DFT results

r2SCAN-L run on uranium trialuminide (space group Pm-3m) finished: site-resolved spin magnetic moment of U = 2.31 μ_B
r2SCAN+D3 run on uranium diarsenide (space group P4/nmm) finished: site-resolved spin magnetic moment of U = 1.86 μ_B; vs expt.: ordered moment = 1.61 μB (for U, neutron diffraction)
PBE run on AlB2-type uranium diboride finished: site-resolved spin magnetic moment of U = 0.00 μ_B
r2SCAN+D4 run on tetragonal uranium disilicide finished: site-resolved spin magnetic moment of U = 2.11 μ_B